crystal & symmetry & case & method & remark & lowest charge state that is stable [e] \\
\hline
beta-silicon carbide & - & substitutional calcium impurity at the silicon site (CaSi) & HSE06 & a further charge may be stable & -2 \\
2H-molybdenum disulphide & P6$_{3}$/mmc, no. 194 & substitutional lithium impurity at the molybdenum site (LiMo) & HSE06 & a lower state may be missing & -2 \\